As4HfNi3PdTiZr (space group P1, #1), neutral arsenic self-interstitial, 33-atom supercell
functional: DFT-LDA
theoretical energy gap between occupied and unoccupied states: 0.000 eV

Ni2PtF8, (001) film, about 8 Å thick (on the ordered crystal's own axes), with Cl for the outermost F
functional: GGA-PBEsol
EA: 6.1 eV

FePtTa4 (space group P4/mcc, #124), (101) surface, t_film = 5.9 Å
functional: r²SCAN
surface energy per unit area: 2.8 J/m2

Fe3Co2Ni (space group P3m1), (11-20) surface, 7.3 Å film
functional: r²SCAN
remark: not the ground state
magnetic moment per atom: 2.2 μB per atom

Co2NiTa, thin (0001)-oriented layer, about 12 Å thick, orientation given in the ordered crystal's axes, with ruthenium in place of the outermost cobalt
functional: GGA-PBEsol
vacuum work function: 5.3 eV

B4Mo2Ti3W (space group Amm2, #38), neutral vacant boron site (site 1 of 3), 30-atom supercell
functional: r²SCAN
N(E) within ~0.4 eV of EF: 0.417 states/eV per atom

FeGeTa (space group P-62m, #189), (10-10) surface, t_film = 16.1 Å
functional: GGA-PBEsol
magnetic moment per atom: 0.2 μB per atom

Se3Ti2 (space group R-3c, #167), (10-11) surface, t_film = 10.3 Å
functional: GGA-PBEsol
vacuum work function: 5.0 eV

YCuSi (space group P-6m2), (11-20) surface, 8.1 Å film
functional: r2SCAN+SOC
remark: doubtful: it includes the strain energy of another functional's geometry
surface energy per unit area: 1.7 J/m2

ReSe8Ta3 (space group Imm2, #44)
functional: rVV10
N(E) within ~0.4 eV of EF: 0.407 states/eV per atom

Ir2Pt2Rh3 (space group P-1, #2)
functional: PET-OMat-S (machine-learned potential)
V/N: 15 Å³/atom

I6NbRb2 (space group Fm-3m, #225)
functional: vdW-DF3-opt1
ΔHf: -1.3 eV atom⁻¹

AsMoNi (space group P-62m, #189), (10-10) surface, t_film = 10.3 Å
functional: GGA-PBEsol
surface energy per unit area: 2.0 J/m2

NbRuAl2 (space group P4/mmm)
functional: mBEEF
remark: doubtful: it includes the strain energy of another functional's geometry
ΔHf: -0.6 eV atom⁻¹

AgCu4Sn (space group F-43m, #216), aluminum-on-tin substitution, 1 out of 4
functional: r²SCAN
a: 6.943 Å
⟨dNN⟩ (dopant site, 16-fold coordination): 2.868 Å
ΔV_atom/V_atom: -1.451 %

BaMgF4, (010) film, about 7 Å thick, with Cl for the outermost F
functional: GGA-PBEsol
mean nearest-neighbour distance: 2.256 Å
thickness d from the bottommost to the topmost atom: 6.450 Å
dNN between a substituted site and the rest of the film: 2.336 Å